Calculated properties

- orthorhombic Ta₃VO₈ [Cmmm, #65], neutral Ta-site vacancy (v_Ta) (site 2 of 2), 24 atoms/cell: DFT (PBEsol) average DOS within approximately ±0.4 eV of the Fermi level 0.262 states/eV per atom, spin polarisation in the vicinity of the Fermi level 79.29 %, total spin moment per cell 2.994 Bohr magnetons, maximum local spin moment 0.931 Bohr magnetons
- AlB2-type hafnium diboride, Pb incorporated on the Hf sublattice (PbHf), 25% Pb substitution: DFT (r2SCAN) average DOS within approximately ±0.4 eV of the Fermi level 0.131 states/eV per atom
- hexagonal Fe₆PtNi [P6̄m2, #187]: DFT (r2SCAN) average DOS within approximately ±0.4 eV of the Fermi level 0.800 states/eV per atom, spin polarisation in the vicinity of the Fermi level -66.74 %, maximum local spin moment 2.994 Bohr magnetons
- hexagonal dihafnium sulfide [P6₃/mmc, #194]: DFT (PBE) (remark: doubtful) average DOS within approximately ±0.4 eV of the Fermi level 0.427 states/eV per atom
- cubic Hf₄C₃N [Pm3̄m, #221], neutral N-on-C antisite defect (NC), 32 atoms/cell: revTPSS average DOS within approximately ±0.4 eV of the Fermi level 0.187 states/eV per atom
- Ag4Cu4Zn3Cd [Pmm2]: optB88-vdW average DOS within approximately ±0.4 eV of the Fermi level 0.328 states/eV per atom
- CuSnO2 [P4/nmm], Li substituting for Cu, 25% Li: optB88-vdW average DOS within approximately ±0.4 eV of the Fermi level 0.266 states/eV per atom
- HfTiGe2Si2 [F222]: rev-vdW-DF2 average DOS within approximately ±0.4 eV of the Fermi level 0.359 states/eV per atom
- Ta5VC6 [P-3m1]: DFT (PBE) average DOS within approximately ±0.4 eV of the Fermi level 0.364 states/eV per atom
- tetragonal Mg₄P₂Se [P4/mmm, #123], Sb incorporated on the Mg sublattice (SbMg) (next to 2 P and 2 Se), 1 of 16 replaced: DFT (PBE) average DOS within approximately ±0.4 eV of the Fermi level 0.342 states/eV per atom
- O'3-sodium nickel oxide, N incorporated on the O sublattice (NO), 5.56% N substitution: RPBE average DOS within approximately ±0.4 eV of the Fermi level 0.286 states/eV per atom, spin polarisation in the vicinity of the Fermi level 76.98 %, total spin moment per cell 7.936 Bohr magnetons, maximum local spin moment 0.772 Bohr magnetons
- cubic actinium [Fm3̄m, #225], substitutional Cs (CsAc), 3.7% Cs substitution: DFT (PBEsol) (remark: doubtful) average DOS within approximately ±0.4 eV of the Fermi level 1.586 states/eV per atom
- zirconium carbosulfide MAX phase, Hf incorporated on the Zr sublattice (HfZr), 1 of 16 replaced: DFT (PBEsol) average DOS within approximately ±0.4 eV of the Fermi level 0.217 states/eV per atom
- monoclinic W₂MoGe₂Si₄ [Cm, #8], neutral Si-on-W antisite defect (SiW) (next to 10 Si), 27 atoms/cell: DFT (PBE) average DOS within approximately ±0.4 eV of the Fermi level 0.310 states/eV per atom
- orthorhombic CoNiB₂ [Amm2, #38]: DFT (PBEsol) average DOS within approximately ±0.4 eV of the Fermi level 0.476 states/eV per atom, polycrystalline shear modulus in the Voigt-Reuss-Hill approximation 140.3 GPa, isotropic Young's modulus in the Voigt–Reuss–Hill (VRH) scheme 364.8 GPa, Voigt-Reuss-Hill Poisson ratio ν_VRH 0.300
- cubic magnesium plumbide [Fm3̄m, #225], In incorporated on the Mg sublattice (InMg), 1 of 16 replaced: DFT (r2SCAN) average DOS within approximately ±0.4 eV of the Fermi level 0.137 states/eV per atom
- hexagonal ZrMoCS [P6̄m2, #187], P incorporated on the S sublattice (PS) (next to 6 Mo), 25% P substitution: TPSS average DOS within approximately ±0.4 eV of the Fermi level 0.468 states/eV per atom
- tetragonal Ba₂LaCu₃O₆ [P4/mmm, #123], Sr incorporated on the Ba sublattice (SrBa), 1 of 4 replaced: LAK (remark: doubtful) average DOS within approximately ±0.4 eV of the Fermi level 0.231 states/eV per atom
- hexagonal FeRhSi [P6̄2m, #189]: DFT (r2SCAN) average DOS within approximately ±0.4 eV of the Fermi level 0.562 states/eV per atom, spin polarisation in the vicinity of the Fermi level -61.97 %, maximum local spin moment 2.904 Bohr magnetons
- orthorhombic SnGe [Fmmm, #69], Zn incorporated on the Ge sublattice (ZnGe), 6.25% Zn-doped, under +3% (001) epitaxial strain: DFT (LDA) (remark: doubtful) average DOS within approximately ±0.4 eV of the Fermi level 0.456 states/eV per atom
- δ-MoN [P63mc], neutral Mo vacancy (site 1 of 2), 32-atom cell: DFT (r2SCAN) average DOS within approximately ±0.4 eV of the Fermi level 0.372 states/eV per atom
- BaHfSbBi [R3m], neutral Sb vacancy, 28-atom cell: DFT (PBE) average DOS within approximately ±0.4 eV of the Fermi level 0.406 states/eV per atom
- orthorhombic TiTaSi₄ [F222, #22], neutral Si-on-Ta antisite defect (SiTa), 48 atoms/cell: DFT (PBEsol) average DOS within approximately ±0.4 eV of the Fermi level 0.340 states/eV per atom
- orthorhombic Zr₃Ag₃In₂ [Pmm2, #25], Zn incorporated on the In sublattice (ZnIn) (site 2 of 2), 1 of 8 replaced: DFT (PBEsol) average DOS within approximately ±0.4 eV of the Fermi level 0.818 states/eV per atom
- Pt [Fm-3m]: WC (remark: doubtful) average DOS within approximately ±0.4 eV of the Fermi level 1.524 states/eV per atom
- monoclinic SnPtTe₄ [P2/m, #10]: DFT (r2SCAN) average DOS within approximately ±0.4 eV of the Fermi level 0.361 states/eV per atom
- TiTaNbSi6 [P2]: RPBE average DOS within approximately ±0.4 eV of the Fermi level 0.272 states/eV per atom
- monoclinic Ir₄Ni₃PdGe₃Si₅ [Pm, #6]: DFT (r2SCAN) average DOS within approximately ±0.4 eV of the Fermi level 0.279 states/eV per atom, mixing energy relative to Ir₄Ni₄Ge₃Si₅ and Ir₄Pd₄Ge₃Si₅ in the Pm structure 4.945 meV atom⁻¹
- ZrTiSi2 [Pmn21]: DFT (LDA) average DOS within approximately ±0.4 eV of the Fermi level 0.378 states/eV per atom
- L12-ordered CoPd₃, neutral Pd-on-Co antisite defect (PdCo), 32 atoms/cell: SCAN (remark: doubtful: the cells may be in different spin or electronic states, so their differences needn't come from the stated change) average DOS within approximately ±0.4 eV of the Fermi level 0.982 states/eV per atom, spin polarisation in the vicinity of the Fermi level -51.80 %, total spin moment per cell 23.59 Bohr magnetons, maximum local spin moment 2.353 Bohr magnetons
- Ta2NbSi6 [C222], Al substituting for Si (next to 3 Nb, 9 Si and 2 Ta), 4.17% Al: DFT (r2SCAN) average DOS within approximately ±0.4 eV of the Fermi level 0.286 states/eV per atom
- orthorhombic CaBe₂Ge₂ [Cmme, #67]: DFT (PBEsol) average DOS within approximately ±0.4 eV of the Fermi level 0.148 states/eV per atom